- Al4As2GaSb3 in I-4m2: r2SCAN+D4 direction-averaged hole mass mh (harmonic mean) 0.204 m_0
- Cu2IrNi4 in C2/m: DFT-PBEsol near-Fermi-level density of states (DOS, window half-width ≈ 0.2 eV) 1.424 states/eV per atom, Hill shear modulus 96.02 GPa, Young's modulus E in the Hill approximation 253.0 GPa, Voigt-Reuss-Hill Poisson ratio ν_VRH 0.317, polycrystalline longitudinal sound velocity 5.533 km s⁻¹, transverse sound velocity vt of the polycrystalline aggregate 2.862 km s⁻¹
- CoLaSn6 in P4/mmm, at 1 GPa: DFT-r2SCAN atomic volume 25.9 Å³/atom
- KNbO3 in Pm-3m, -1% uniaxial strain along [001]: MACE-MPA-0 (machine-learned potential) strain energy 1.349 meV/atom, stress along the uniaxial loading direction (positive for tension) -3.285 GPa
- Co3Ni in Pm-3m, at 8 GPa: vdW-DF-cx near-Fermi-level density of states (DOS, window half-width ≈ 0.2 eV) 1.067 states/eV per atom, mean carrier speed at the Fermi energy 2.926 10⁵ m/s, spin polarisation of the electronic states near the Fermi level -69.66 %, largest atomic spin magnetic moment 1.577 μB
- As2FeZr2 in P63/mmc: DFT-r2SCAN heat of formation -0.87 eV per atom
- AlAsInSb in Pmmn: DFT-PBEsol near-Fermi-level density of states (DOS, window half-width ≈ 0.2 eV) 0.389 states/eV per atom
- NiP2U in P4/nmm: DFT-PBEsol net spin moment 0.27 μ_B/atom
- CsTmS2 in P63/mmc: DFT-r2SCAN largest atomic spin magnetic moment 1.886 μB
- AlNb2Rh2Sb in I-42d, on the lattice of Nb2Rh2InSb: DFT-HSE06 calculated electronic band gap 0.80 eV
- SrZrP2O8 in P-3m1: LDA+U me* 0.73 m_0
- AuGaSe2 in R-3m: DFT-HSE06 calculated electronic band gap 0.74 eV